First-principles data

At the DFT (PBE) level, HfSiO4 in Cmmm (at 4.5 GPa) shows a computed Eg^dir of 2.037 eV.
At the HSE06@PBE level, monoclinic Al2Ga2SiO8 in C2/m, no. 12 shows a computed Eg^dir of 5.078 eV.